| formula | space group | case | functional | calculated minimum direct band gap [eV] |
|---|---|---|---|---|
| AgCuGa2Se4 | I-4, tetragonal | at 1.5 gigapascals | HSE06 hybrid DFT | 1.333 |